Simulation summary

The C–Sc complex (C_{O}–Sc_{Hf}) in ordered Hf0.5Zr0.5O2 (space group Pc) (polar orthorhombic phase, Hf and Zr in alternate (001) planes, charge 0, spin 1/2, on the O site with 2 Hf and 1 Zr at a mean 2.11 Å, about C1 symmetry, nucleus: Zr with 6 O at 2.04 to 2.34 Å and 1 C at 2.36 Å, 2.36 Å from the atom with the most spin) was studied in DD-PBE0 on HSE06 geometries (remark: this charge is never the stable one; the isotropic part is numerically unsure by about 3 MHz; the isotropic part lacks core polarization), where its ⁹¹Zr isotropic hyperfine coupling constant equals -79.6 MHz. Within PBEsol on HSE06 geometries, the Ta–Y complex (Ta_{Zr}–Y_{Zr}) in monoclinic zirconia (charge -1, spin 1/2, about C1 symmetry, nucleus: Zr with 7 O at 2.01 to 2.31 Å, 3.93 Å from the atom with the most spin) (remark: hardly checked against measurements for such a metal; the isotropic part is numerically unsure by about 3 MHz; the isotropic part lacks core polarization) is found to have a ⁹¹Zr isotropic hyperfine coupling constant of 5.83 MHz.